According to HSE06 hybrid DFT, a Hf atom (bonded to 6 O at 1.99 to 2.59 Å and 1 H at 2.03 Å; bonded to the added H; 0.8 Å into the orthorhombic Hf0.5Zr0.5O2 from the interface) at an O vacancy with added 2 H (charge +2; at the interface) in a stack of orthorhombic Hf0.5Zr0.5O2(100) film on an amorphous SiO2 substrate (remark: one small model of the interface; the alloy is an ordered stand-in) has an IAO atomic charge of hafnium in the electronic ground state of 1.55 e.

At the HSE06 hybrid DFT level, a Hf atom (bonded to 6 O at 2.07 to 2.37 Å; 2.0 Å from the defect's centre; 4.2 Å into the monoclinic HfO2 from the interface) at an O vacancy (charge -2; 5.9 Å into the monoclinic HfO2 from the interface) in a stack of m-HfO2(001) on a-SiO2 (remark: one small model of the interface) shows an IAO atomic charge of hafnium in the electronic ground state of 1.05 e.

According to HSE06 hybrid DFT, a Hf atom (bonded to 7 O at 2.00 to 2.31 Å; 2.4 Å from the defect's centre; 1.4 Å into the amorphous HfO2 from the interface) at an O vacancy with added 2 H (charge +4; 0.5 Å into the amorphous InGaZn4O7 from the interface) in a stack of amorphous HfO2/amorphous InGaZn4O7 heterostructure (remark: one small model of the interface; includes a wider rearrangement of the stack; an unsure alignment; atoms move off their sites; the passivant doesn't stay bonded at the defect; the defect has rebonded away from its first site) has an IAO atomic charge of hafnium in the electronic ground state of 1.57 e.

At the HSE06 hybrid DFT level, a Hf atom (bonded to 5 O at 1.89 to 2.17 Å; 3.2 Å from the defect's centre; 2.2 Å into the amorphous HfO2 from the interface) at an O vacancy with 2 La in place of 2 Hf beside it (charge +2; 1.5 Å into the amorphous HfO2 from the interface) in a stack of amorphous HfO2 on amorphous In2O3 (remark: one small model of the interface; includes a wider rearrangement of the stack) shows an IAO atomic charge of hafnium in the electronic ground state of 1.57 e.

At the HSE06 on HSE06+D3(BJ) geometries level, a Hf atom (bonded to 5 O at 1.94 to 2.56 Å and 1 S at 2.93 Å; 2.0 Å from the defect's centre; 1.4 Å into the amorphous HfO2 from the interface) at an O dangling bond (backed by two Hf) (charge -1; 1.2 Å into the amorphous HfO2 from the interface) in a stack of amorphous HfO2 on single-layer WS2 (remark: one small model of the interface) shows an IAO atomic charge of hafnium in the electronic ground state of 1.44 e.